Computed values

CsPCl6 (space group R-3m) by r2SCAN+rVV10 → distance to the next valence band 0.00 eV
K₂HAsO₄·6H₂O (space group Cc, monoclinic) by DFT (r2SCAN) → distance to the next valence band 0.00 eV
PbBiO₂I (lead bismuth oxyiodide) (space group Cmcm, orthorhombic) by DFT (r2SCAN) → distance to the next valence band 0.00 eV
Ca2O(SO4) (space group C2/m) by DFT (r2SCAN) → distance to the next valence band 0.77 eV
GaPdNaO₄ (space group Imma, orthorhombic) by DFT (r2SCAN) → distance to the next valence band 0.09 eV
Pm₂Pb₂O₇ (space group Fd3̄m, cubic) by DFT (r2SCAN) → distance to the next valence band 0.00 eV
GaAsO₄ (gallium arsenate) (space group I4̄, tetragonal) by DFT (r2SCAN) → distance to the next valence band 0.00 eV
Rb₄P₂Se₆·4H₂O (space group Pnnm, orthorhombic) by DFT (r2SCAN) → distance to the next valence band 0.00 eV